Computed values

formula & case & method & remark & solution energy (taking up rock-salt BaO and giving off rutile TiO2) [eV per Ba] \\
\hline
freestanding anatase (I41/amd) TiO2 (101) slab with 6 cation layers & 2×1, no adsorbates, 1 Ba_Ti + 1 V_O / 39 Å², dopants mid-film & one-shot HSE06 on r²SCAN+rVV10 orbitals and geometries & not checked against measurements & 1.041 \\